Simulation summary

| compound | system | method | remark | result |
|---|---|---|---|---|
| C2H4 on the bare ruthenium (0001) surface | coverage 0.99 per nm², intact | vdW-DF2 | the same calculation in r2SCAN+rVV10 missed its lab check | adsorption energy (negative if bound) -0.62 eV |
| substitutional fluorine impurity (F_O) in amorphous In-Ga-Zn-O of composition In:Ga:Zn = 2:3:1 | at an O site originally bonded to Ga at 1.91 Å, Zn at 1.95 Å, Zn at 1.98 Å, In at 2.20 Å, Fermi level at the conduction band minimum, against ½F2 and ½O2 | r2SCAN | a learned potential made the glass; not checked against measurements; one site in one model; a lower form of another sort isn't counted | defect formation energy E^f[X^q] for q = +1 -0.05 eV |
| the sublimation Al2I6(s) → Al2I6(g) | molecular crystal, space group P21/c, 2 formula units per primitive cell | PBE0-D4//rev-vdW-DF2 | the same calculation in rev-vdW-DF2 missed its lab check on differences between like compounds | ΔE_sub (static, no vibrations) 141.5 kJ mol⁻¹; latent heat of sublimation at 298 K 136.6 kJ mol⁻¹; D4 dispersion correction to the static sublimation energy 148.8 kJ mol⁻¹ |
| amorphous InGaZnO4 with 6.9 OH per nm² | C atom (in C6H18N3Si; bonded to 3 H and N; one of 6 alike) of reacted SiH(NMe2)3 (split into C6H18N3Si (on O) and H (on Ga)), coverage 0.86 per nm² | r2SCAN ΔSCF on r2SCAN+rVV10 geometries | its lab check passed, but had no case like this; one small patch, and a learned potential made the glass; the surface is metastable, as it has a lower form; other products may be lower | C 1s core-level binding energy (CLBE, from the surface's pre-adsorption vacuum level, aligned to one measured peak) 290.74 eV |
| polar orthorhombic (Pca21) HfO2 with Ce on 9.38% of the cation sites | stress-free, one quasi-random Hf29Ce3O64 cell, uniform polarization reversal with oxygen crossing the cation planes, through Pbcm | HSE06 on r2SCAN+rVV10 geometries | not checked against measurements | polarization switching barrier 192.7 meV per formula unit |
| HF2⁻ attack on a Si(OH)3-OSiH3 cluster representing SiO2 with Si–O bond rupture in aqueous medium | no further explicit waters, etchant at 1 mol/L, associative path | r2SCAN-D4/SMD//B3LYP-D4 | this method missed its lab check; the change with temperature is unreliable; with so few waters the separated reactants lie too high, so the etchant seems too reactive | decadic logarithm of the Eyring–Polanyi rate per bond in s⁻¹ at 80 °C with etchant at 1 mol dm⁻³ 7.3 |
| the reaction AlH(CH3)Cl* → AlH(CH3)* + Cl* on Al/Ir-terminated IrAl(110) | - | rev-vdW-DF2 | - | length of the breaking Al-Cl bond in the transition state 2.75 Å; absolute value of the transition-state imaginary frequency, frozen slab 89 cm-1; q_Bader(ads) at the TS 0.42 e; zero-point vibrational energy correction to the forward reaction barrier -0.01 eV |
| 4-atom In cluster adsorbed on H-passivated Si(100)-2×1, one H bonded to every dimer atom | lowest form found, unreacted with the surface | HSE06+D3(BJ)//r2SCAN+rVV10 | the same calculation in r2SCAN+rVV10 missed its lab check; rests on an intact structure that is metastable against reacting with the surface; the program warned about an electronic state; the flat form isn't level | E_b/n relative to isolated adatoms (positive = attractive) 0.34 eV; average binding energy per atom of the supported cluster, free-atom reference (positive = bound) 1.67 eV; E_2 + E_2 − E_N (adsorbed clusters, N the total number of atoms) 0.83 eV |
| bare m-ZrO2(-111) surface | ordered monolayer of the phosphonic acid C6H7O3P (R-PO(OH)2 → RPO3H* + H*, R = phenyl, H* on a surface anion), 4.51 molecules per nm², 2 per cell | r2SCAN+rVV10 on rev-vdW-DF2 geometries | this kind of calculation missed its lab check; such changes were mostly too negative | ΔWF upon coating (vacuum-level offset, band bending not included) -1.21 eV |
| amorphous mixed oxide of indium, gallium and zinc in the atomic proportions 1:2:1 | Zn atom (neighbours O at 1.92, 1.93, 1.94 and 1.99 Å; nearest metal Ga at 3.01 Å; 4.82 Å from the defect) at an O vacancy (charge +1; the missing O was bonded to 2 Ga and 1 Zn; nearest metals Zn at 1.8 Å, Ga at 1.9 Å, Ga at 2.3 Å, Ga at 2.9 Å and Ga at 3.6 Å) | LAK on r2SCAN geometries | not checked against measurements; a learned potential made the glass; the isotropic part lacks core polarization; this form is never the stable one in HSE06 | isotropic ⁶⁷Zn hyperfine coupling constant 11.2 MHz; ⁶⁷Zn hyperfine coupling A_xx (smallest-magnitude principal value) 10.0 MHz; intermediate-magnitude principal value of the ⁶⁷Zn hyperfine tensor 10.6 MHz; largest-magnitude principal value of the ⁶⁷Zn hyperfine tensor 13.1 MHz |
| rock salt Al0.67Sc0.33N with B on 4.17% of the cation sites | stress-free, one quasi-random Al30Sc16B2N48 cell | r2SCAN+rVV10 | this method missed its lab check | relative energy (wurtzite phase = 0) 112.0 meV per formula unit |
| C dangling bond back-bonded to three Si atoms near the SiO2/4H-SiC(11-20) interface | 0.9 Å into the 4H-SiC from interface 2 | HSE06 | one site in one model; shallow levels aren't counted | equilibrium defect charge at E_F − E_V = 0, referenced to the 4H-SiC valence band 0.00 e; stable charge q for a Fermi energy at the 4H-SiC conduction-band edge -1 e |
| P42/nmc tetragonal Hf0.5Zr0.5O2 containing 6.25% cerium on the metal sites | clamped to the polar phase's (111) plane at +3% biaxial strain, in its own lowest orientation, one quasi-random Hf15Zr15Ce2O64 cell | r2SCAN+rVV10 | this method missed its lab check; the tetragonal cell is distorted, and is tetragonal only on average | mean static dielectric constant at fixed strain 26.7; zero-frequency out-of-plane permittivity, strain-clamped, with the fourfold axis roughly 55° from the film normal 24.4; smallest eigenvalue of the static ε_r tensor at zero strain change 20.1; intermediate principal clamped static permittivity ε^S 28.6; largest principal static relative permittivity ε^S 31.3 |
| Br⁻ production by DEA to gas-phase HfBr3 with HfBr2 as the neutral fragment | - | PBE0-D3(BJ)//ωB97X-D3(BJ) | not checked against measurements | 0 K thermochemical limit for the reaction 1.30 eV |
| M-phase (P21/c) Hf0.5Zr0.5O2 (-101) film with 7 layers of metal ions and vacuum on both sides | Hf and Zr in alternate planes, bare | PBEsol on r2SCAN+rVV10 geometries | not checked against measurements | E_surf (mean of both faces) 1.40 J/m^2; E − E(bulk monoclinic P21/c) 437.8 meV per cation; absolute vacuum-level difference between the two surfaces 0.02 eV |
| amorphous carbon-doped silicon oxide (SiCOH) with a methyl/Si molar ratio of two thirds (represented by Si27C18O45H54) | one H2 molecule, at one cell's bottleneck, centred 2.01 Å from the nearest atom of the undisturbed glass, closest contact H to H 2.38 Å | r2SCAN+rVV10 | not checked against measurements; the glass is a bond-switching model; the top is approximate, as no saddle converged | gas permeation barrier, taken as the maximum insertion energy along the easiest path through the glass with respect to the free gas 0.01 eV; overall diffusion barrier along the optimal minimum-energy path (MEP) through the glass, referenced to the lowest-energy site 0.09 eV; zero-point vibrational energy correction to the permeation barrier height 0.06 eV |
| polar orthorhombic HfO2 (space group 29) with a cation-site Sn fraction of 25% | stress-free, one quasi-random Hf24Sn8O64 cell, uniform polarization reversal through the tetragonal structure | PBEsol | the same calculation in r2SCAN+rVV10 missed its lab check; the tetragonal structure is distorted; real films switch at far lower fields | ideal coercive field from the steepest point of the switching energy profile, forward 21.5 MV/cm; E_c (intrinsic, max. path slope, backward) 12.2 MV/cm |
| dipolar dissociation (DD) channel e⁻ + ScCl3(AsH3) → Cl⁻ + [ScCl2(AsH3)]⁺ + e⁻ (gas phase) | - | PBE0-D3(BJ)//ωB97X-D3(BJ) | not checked against measurements | 0 K thermochemical limit for the reaction 7.96 eV |
| amorphous mixed oxide of indium, gallium and zinc in the atomic proportions 10:1:1 | O atom (of those within 4 Å) whose 1s level changes most at an O vacancy (charge +2) | r2SCAN with a full core hole | such values missed their lab check; a learned potential made the glass; some sites aren't minima in HSE06; some sites include a lasting rearrangement of the glass | site-averaged O K-edge onset shift ΔE_onset (16 sites, relative to the same atom in the defect-free cell) -0.15 eV; ΔE_onset (O K-edge XAS, same atom with defect minus without, min over 16 sites) -0.89 eV; displacement of the oxygen K-edge absorption threshold energy from the same atom's defect-free value, maximum over 16 sites 0.29 eV; standard deviation (1σ) of the O K-edge absorption onset shift over 16 sites 0.38 eV; site-averaged O K-edge onset shift ΔE_onset for O bonded to 3 In and 1 Zn (3 sites, relative to the same atom in the defect-free cell) 0.01 eV; shift of the onset of the O K-edge absorption (relative to the same atom without the defect, mean over the 6 sites where it's bonded to 4 In) -0.11 eV |
| O-vacancy defect in an a-In-Ga-O film composition of In:Ga = 1:2 (atomic) | mean over sites | HSE06 (relaxed in HSE06) | a learned potential made the glass; probably too shallow; leaves out levels buried in the valence band, so may be too shallow; some of its traps are shallow in r2SCAN, and may ionise in a larger cell | E_KS − E_CBM for the filled defect level, q = 0 -1.82 eV |
| amorphous mixed oxide of indium, gallium and zinc in the atomic proportions 5:1:3 | Ga atom (neighbours O at 1.82, 1.83, 1.84 and 1.88 Å; nearest metal Ga at 3.09 Å), defect-free, quenched sample 1 | HSE06 ΔSCF on r2SCAN geometries | not checked against measurements; a learned potential made the glass | Ga 2p chemical shift in binding energy, referenced to the average of all Ga sites in the defect-free film 0.35 eV |
| the reaction hfac* + N2H4* → Hhfac* + NH2NH* on Ir(111) | Hhfac: hexafluoroacetylacetone (enol), hfac: hexafluoroacetylacetonate | harmonic transition-state theory on RPBE//rev-vdW-DF2 | - | log10(k_rev/s⁻¹) at 300 °C, per site at unit coverages 10.4 |
| isolated neutral Mo–Re atom pair | lowest electronic state found, spin-unrestricted | scalar-relativistic ωB97M-V | unlike r2SCAN's | twice the total spin projection (2S_z) at 0.8 Å 1 |
| gas-phase dissociation Si(OH)(OtBu)2 → Si(OtBu)2 + OH | - | PBE0-D3(BJ)//ωB97X-D3(BJ) | not checked against measurements | 0 K bond dissociation energy 3.48 eV |
| hydrogenated amorphous silicon carbide (SiC:H) with 42% H (modelled as Si40C44H60) | reaction Si-Si + HCl → Si-Cl + H-Si of one molecule with one Si-Si bond, lowest found in a search over such bonds | rev-vdW-DF2 on r2SCAN+rVV10 geometries | the same calculation in r2SCAN+rVV10 missed its lab check on reaction energies; the glass is a bond-switching model | reaction energy relative to the gas-phase molecule and the pristine glass (negative = exothermic) -0.72 eV |
| cleavage of the Sn–O bond in the tin-oxo resist model cluster Sn(CH3)(OH)2-OSn(OH)2CH3 by aqueous HF | 3 further explicit waters, etchant at 1 mol/L, a path on which the metal first binds the new group | ωB97M-V/C-PCM//B3LYP-D4 | this method missed its lab check; the metal has fewer neighbors than in many solids, so may react far more easily than its film; the metal may hold too few waters; ωB97M-V's barriers on metals are below measured ones; forms with a further bridge, which can be much lower, were left out | Gibbs energy of activation at 25 °C taken as the largest increase from the reactants or any preceding minimum 62.8 kJ mol⁻¹; decadic logarithm of the Eyring–Polanyi rate per bond in s⁻¹ at 25 °C with etchant at 1 mol dm⁻³ 1.8 |
| amorphous mixed oxide of indium, gallium and zinc in the atomic proportions 2:1:3 | O atom (bonded to 1 In and 3 Zn; 3.05 Å from the defect) at an O vacancy holding two H (charge 0; as two H on metals; the missing O was bonded to 1 In and 2 Zn; nearest metals Zn at 2.2 Å, In at 2.2 Å, Zn at 2.4 Å, In at 2.9 Å and Zn at 3.2 Å) | HSE06 on r2SCAN geometries | such values missed their lab check; a learned potential made the glass; the sign means little, as η is near 1 | NQCC C_Q for ¹⁷O 1.68 MHz |
| a-Ta2O5 with an OH site density of 4.7 sites/nm² | reaction C4H12NOSi* + H* → C4H13NOSi at a full inhibitor layer of bis(dimethylamino)dimethylsilane (bound by SiMe2(NMe2)2 + H* → SiC4H12N* + C2H7N; 3.1 per nm²), 1.27 nm² cell | r2SCAN+rVV10 | one patch of a glass that a learned potential made; the slab has a lower form | Bader charge of the reacting Ta atom at the transition state 3.07 e; Bader charge of the reacting H atom at the transition state 0.65 e |
| TiO2 in the amorphous state | one H2O molecule, at one cell's bottleneck, in a ring of 5 Ti and 5 O atoms, centred 1.4 Å from the nearest atom of the undisturbed glass, closest contact H to O 1.41 Å, at the transition state | r2SCAN+rVV10 | a learned potential made the glass; bonds of the glass change; for the intact gas, which may also react with the glass | 7th highest harmonic vibrational wavenumber of the guest in the rigid glass 510 cm-1; 8th highest harmonic vibrational wavenumber of the guest in the rigid glass 340 cm-1 |
| N-doped Si3Ge (P-4m2, 1.5×10²¹ cm⁻³, 4.17% of Si sites substituted) | ordered alloy, periodic array of neutral dopants, site beside 4 Si, at the undoped r2SCAN lattice, site symmetry m, no spin-orbit coupling | r2SCAN | not checked against measurements; another form is close in energy, and other methods may prefer it | doping-induced energy shift of the lowest VBM sublevel, minority spin -0.126 eV; spectral weight of the lowest minority-spin level formed by the splitting of the top of the valence band 57 %; ΔE on doping, 2nd-lowest split VBM level (minority spin) -0.017 eV; spectral weight of the second-lowest-energy component of the split valence band maximum in the minority-spin channel 21 % |
| gas-phase dissociation n-C4H10⁺ → nBu + H⁺ | parent molecule: butane | ωB97M-V//ωB97X-D3(BJ) | not checked against measurements | dissociation energy at 0 K 7.60 eV |
| O_i near the SiO2/Si3N4 interface | 0.5 Å into the amorphous Si3N4 from interface 1, bonded to 2 Si at charge +1, bonded to 2 Si at charge -2 | TASK | one site in one model; the defect moves or rebonds away from this site; its depth differs with its charge; the same calculation in HSE06 missed its lab check | (-1/-2) charge transition level above the a-Si3N4 VBM 1.55 eV |